| Crystal | Symmetry | System | Method | Remark | Result |
|---|---|---|---|---|---|
| initially bare Ru(10-10), after adsorbing 4.4 F per nm² | - | 0.92 nm² cell | r²SCAN+rVV10 | from a provisional projection; its electronic state is in doubt; r2SCAN+rVV10's magnetism here may be an artefact | ⟨ICOHP⟩ of F–Ru bonds, added F bound to 2 Ru -2.21 eV; mean ICOBI per F–Ru bond, added F with 2 Ru neighbours 0.26 |
| C | Fd-3m | Mn on C's site, charge 0, spin 1/2, about D2d symmetry, nucleus: Mn with 12 C at 1.76 to 2.57 Å, part of the defect and with the most spin | r²SCAN on HSE06 geometries | - | Voronoi spin population of the atom 1.014 electrons |
| SiH$_3$N(CH$_3$)$_2$(ads) → SiH$_2$N(CH$_3$)$_2$(ads) + H(ads) on TaSi$_2$(10$\bar{1}$2) (Si termination, Cl precoverage 7.9 nm⁻²) | - | surface cell area 1.53 nm² | harmonic transition-state theory on optB88-vdW//rev-vdW-DF2 | the same calculation in rev-vdW-DF2 missed its lab check on clean surfaces' barriers; the layer has a lower arrangement that the search missed; the surface itself rearranges; the layer rearranges into a higher form than its reference, and a lower one may exist; may include a further rebuilding of the surface; any barrier to entering the layer is left out; may be too fast, as any rise to the separated fragments isn't counted | log10 of the unblocked reaction probability per gas-surface encounter at 300 °C (no blocking by the layer) -2.7 |
| amorphous indium gallium oxide with an atomic In:Ga ratio of 1:1 | - | In atom (neighbours O at 1.99, 2.05 and 2.19 Å; H at 1.76 Å; nearest metal In at 3.21 Å; 1.76 Å from the defect) at an O vacancy holding one H (charge +1; as H on metal; the missing O was bonded to 3 In and 1 Ga; nearest metals In at 2.5 Å, In at 2.5 Å, In at 2.7 Å, Ga at 2.7 Å and In at 3.0 Å) | LAK ΔSCF on r²SCAN geometries | not checked against measurements; a learned potential made the glass; includes a lasting rearrangement of the glass; without the cell's charged background, about 0.2 eV higher per unit of positive charge | ΔBE(In 3d) relative to the In mean in the defect-free film 0.34 eV |
| amorphous gallium zinc oxide with an atomic Ga:Zn ratio of 2:1 | - | Ga atom (bonded to 4 O at 1.80 to 1.94 Å), pristine structure from quench run 6 | LAK on r²SCAN geometries | such values missed their lab check; a learned potential made the glass | C_Q (e²qQ/h) of ⁷¹Ga 20.8 MHz |
| RuO$_4$/In$_{0.5}$Ga$_{0.5}$As(110), clean surface | - | molecularly adsorbed at 0.69 per nm² | r²SCAN+rVV10 | this method missed its lab check; the alloy is an ordered stand-in; a bond of the surface opens | adsorption energy E$_{ads}$ (negative = exothermic) -2.97 eV |
| cubic Y2O3 | Ia-3 | Al on Y's site next to Si on Y's site, charge -1, on the Y site with 6 O at 2.28 Å and the Y site with 6 O at 2.25 to 2.33 Å | r²SCAN | - | Bader effective charge of an individual O atom at a distance of 1.6 Å from the defect center -1.57 e; Bader effective charge of an individual O atom at a distance of 1.8 Å from the defect center -1.56 e; Bader effective charge of an individual O atom at a distance of 2.5 Å from the defect center -1.57 e; Bader effective charge of an individual Y atom at a distance of 2.7 Å from the defect center 2.20 e; Bader effective charge of an individual O atom at a distance of 2.8 Å from the defect center -1.58 e; Bader effective charge of an individual O atom at a distance of 2.9 Å from the defect center -1.57 e |
| prereaction complex for gas-phase formation of Ta(OH)$_4$I and HI from Ta(OH)$_3$I$_2$ and H$_2$O by protonolysis | - | singlet spin state | ωB97X-D3(BJ) | - | tantalum–iodine distance for the bond that the reaction cleaves 2.78 Å; Mayer bond order for the tantalum–iodine bond that undergoes cleavage in the reaction 0.92; hydrogen–oxygen distance for the bond that the reaction cleaves 0.97 Å; Mayer bond order for the hydrogen–oxygen bond that undergoes cleavage in the reaction 0.93; Ta–O separation for the bond created by the reaction 2.30 Å; Mayer bond order of the Ta–O bond formed in the reaction 0.39 |
| Sc at the Σ5 (210)[001] symmetric tilt grain boundary in bcc Mo | - | on Mo sites, solute coverage 1.13 atoms/nm² | LAK + Landauer transport | the same calculation in r2SCAN missed its lab check on pure metals' clean boundaries; may not be converged | solute contribution to the specific grain boundary resistance 0.022 fΩ m²; specific resistance 1.01 fΩ m²; electron reflection coefficient R (mean) 54.2 %; conductance per area from the Landauer formula 0.5348 ×10¹⁵ S/m² |
| wurtzite BeO | - | substitutional bismuth on the beryllium site (Bi$_{\mathrm{Be}}$) | HSE | spin-orbit coupling matters here, and is left out; the host's gap may be too narrow | (2+/3+) charge transition level above the VBM 1.04 eV; (2+/3+) charge transition level below the CBM 8.52 eV; (+/2+) charge transition level above the VBM 1.91 eV; (+/2+) charge transition level below the CBM 7.66 eV; (0/+) charge transition level above the VBM 6.22 eV; (0/+) charge transition level below the CBM 3.35 eV |
| amorphous gallium zinc oxide with an atomic Ga:Zn ratio of 5:1 | - | O atom (of a hydroxyl; neighbours Ga at 1.88 Å (which has 5 O), Ga at 2.07 Å (5 O); H at 0.989 Å; 0.99 Å from the defect) at interstitial H (charge -1; as a hydroxyl; nearest metals Ga at 2.3 Å, Ga at 2.6 Å, Ga at 2.7 Å, Zn at 3.0 Å and Ga at 3.2 Å) | r²SCAN | such values missed their lab check; a learned potential made the glass; metals trap two of the electrons; includes a lasting rearrangement of the glass; the sign means little, as η is near 1 | oxygen-17 quadrupolar coupling C_Q -4.66 MHz; electric-field-gradient (EFG) asymmetry η 0.97 |
| gas-phase dissociative ionization e⁻ + Mg(OH)(Me-amd) → Mg(Me-amd)⁺ + OH + 2 e⁻ | - | Me-amd: N,N'-dimethylacetamidinato | ωB97M-V//ωB97X-D3(BJ) | not checked against measurements | thermochemical threshold at 0 K 10.64 eV |
| Se-substitutional Sb in freestanding ML GaSe | - | - | HSE | such sites, shapes and spins missed their lab check | net spin magnetic moment (q = -1) 0.0 Bohr magnetons; nearest-neighbour Sb–Ga distance in charge state -1 2.60 Å; Q$_B$(Sb) at q = -1 -0.30 e |
| Ta6 supported on trimethylsilylated α-cristobalite SiO$_2$(101) with OSiMe3 and OH surface densities of 2.4 and 2.4 nm⁻², respectively | - | lowest-lying isomer found, unreacted with the support | HSE06+D3(BJ)//r²SCAN+rVV10 | the same calculation in r2SCAN+rVV10 missed its lab check; may include a change of the surface itself; an atom lies within the surface; rests on an intact structure that is metastable against reacting with the surface | mean adsorption energy per atom relative to free atoms (positive = exothermic) 4.94 eV; fragmentation energy into adsorbed clusters of 4 and 2 atoms 6.76 eV |
| initially bare Si(111), with adatoms and rest atoms (2×2), then modified (added H: 2.6 per nm²) | - | recoil ejection of SiH from the surface, 1.54 nm² cell, 0 K, one simulation of a 8.937 eV kick along the outward normal to the whole SiH unit, which is anchored by 3 Si-Si bonds and whose Si sits 2.86 Å below the top atom | r²SCAN molecular dynamics | - | maximum attractive force on the departing SiH 5.12 eV/Å; distance risen by the SiH when the restoring force peaks 1.14 Å; off-normal angle of the SiH trajectory as it gets clear of the surface 16 degrees; lateral kinetic energy of SiH as it clears the surface 0.02 eV; E$_{kin}$ (rot. + vib.) of the outgoing SiH as it escapes the surface 0.33 eV; E$_{kin}$ of the slab at the instant the ejected SiH clears the surface 0.80 eV |
| surface reaction Rh(PF$_3$)$_2$* → Rh(PF$_3$)* + PF$_3$* on the (011) face of MnP-type RhSi (lattice axes ordered b < a < c) with Si termination and 12.6 preadsorbed Si per nm² | - | surface cell area 1.58 nm² | optB88-vdW//rev-vdW-DF2 | the same calculation in rev-vdW-DF2 missed its lab check on clean surfaces' barriers; the barrier may be too high, as the path starts above the reactants' lowest state; the search may have missed a lower arrangement of the layer | forward activation barrier from the adsorbed reactant 0.64 eV; reverse activation barrier from the separately adsorbed products 0.64 eV; transition-state energy relative to that on the clean surface, both referenced to the gas phase -0.58 eV |